DFT results

Within B1WC, Ba2H3Br (P-3m1) is found to have a calculated largest energy gap near the Fermi level of 3.088 eV and a calculated occupied-unoccupied gap of 3.088 eV.
Within PBEsol+DMFT, a F atom occupying an O lattice site in MoOBr4 (I4) (sublattice concentration 1/5) is found to have a maximum PM-phase persistent d-shell moment of 0.409 Bohr magnetons and a max. instantaneous d moment of 1.739 Bohr magnetons.
Within HSE06+D3(BJ), Mg2Al2Se3Te2 (P-3m1) is found to have a calculated largest energy gap near the Fermi level of 2.596 eV and a calculated occupied-unoccupied gap of 2.596 eV.
Within DFT (r2SCAN), Rb2CuAuCl6 (I4/mmm) is found to have a ΔEf of -1.29 eV atom⁻¹.
Within DFT (r2SCAN), the (11-20) facet of ZnAlPS (R3m) (film 13.4 angstroms in thickness) is found to have a surface energy per unit area of 0.79 J/m^2.
Within DFT (r2SCAN), a Ga atom occupying a Zn lattice site in Zr5ZnSn3 (P6_3/mcm) (sublattice concentration 1/4) is found to have a substitution energy of -0.84 eV.
The neutral As vacancy (site 2 of 4) in Ga6NPAs4 (Cm) (supercell size: 36 atoms, reference: pure elements) was studied in DFT (PBEsol), where its defect formation enthalpy ΔHf equals 2.25 eV.
A neutral Si vacancy (site 5 of 5) in Ge8Si5C3 (Cm) (48-atom cell) was studied in vdW-DF-cx, where its electronic DOS in a window of about ±0.4 eV centered on the Fermi energy equals 0.208 states/eV per atom.
Within revM06, SrCa2WN4 (Pmn2_1) is found to have a calculated largest energy gap near the Fermi level of 5.097 eV and a calculated occupied-unoccupied gap of 5.097 eV.
Co2Ga2Sn (P-3m1) was studied in DFT-LDA, where its electronic DOS in a window of about ±0.4 eV centered on the Fermi energy equals 0.754 states/eV per atom.
Within SOGGA, PdIn (P6/mmm) is found to have an electronic DOS in a window of about ±0.4 eV centered on the Fermi energy of 0.398 states/eV per atom.
Within r²SCAN+D3(BJ)-ATM, an Ag atom occupying a Pd lattice site in ZrPd2O6 (P-31m) (sublattice concentration 1/6) is found to have a substitution energy of 2.71 eV.
Within rev-vdW-DF2, ZnSnS3 (R-3) is found to have a directionally averaged hole effective mass (harmonic mean) of 0.523 mₑ.
The neutral Lu vacancy in Lu4Ru7Ge6 (Im-3m) (34 atoms per supercell) was studied in DFT (r2SCAN), where its electronic DOS in a window of about ±0.4 eV centered on the Fermi energy equals 0.750 states/eV per atom.
Within DFT (PBEsol), the (010) surface of TaNbN (P21/m) (9.3 Å film) is found to have an electron work function of 3.69 eV.
The (110) facet of Hf3Au5 (P4/mmm) (film 9.9 angstroms in thickness) was studied in hybrid DFT (HSE06), where its electron work function equals 4.46 eV.
Within HSE06+D3, a freestanding sheet of ordered W0.5Mo0.5S1.5Se0.5 (P2/m) (1 ML) (remark: doubtful) is found to have an ionization potential of 5.84 eV.
AuAsS (Pca2_1) was studied in HSE06+D3, where its calculated electronic band gap equals 0.95 eV.
A Br atom occupying a Se lattice site (site 2 of 3) in ordered InSe0.5S0.5 (P3m1) (sublattice concentration 1/9) was studied in r²SCAN+D3(BJ), where its substitution energy equals 0.96 eV.
Within HSE12s, the (10-10) facet of beta-sodium azide (film 5.3 angstroms in thickness) is found to have an E_vac − E_CBM of 2.06 eV.
A Lu atom occupying an In lattice site in rocksalt indium(II) selenide (Fm-3m) (sublattice concentration 1/16) was studied in r²SCAN+SOC, where its electronic DOS in a window of about ±0.4 eV centered on the Fermi energy equals 0.401 states/eV per atom.
The (100) surface of Y2GaSi2 (Immm) (8.0 Å film) was studied in HISS, where its calculated electronic band gap equals 0.00 eV.
Within DFT (PBEsol), the neutral S vacancy (site 3 of 3) in a sheet of ordered SnTe0.25S1.75 (36 atoms per supercell) (remark: doubtful) is found to have an electron work function of 5.04 eV.
The (110) facet of HfRuFeGa (F-43m) (film 4.3 angstroms in thickness) was studied in SOGGA, where its electronic DOS in a window of about ±0.2 eV centered on the Fermi energy equals 1.196 states/eV per atom, its spin polarization around the Fermi energy equals -57.93 % and its maximum local spin moment equals 2.122 Bohr magnetons.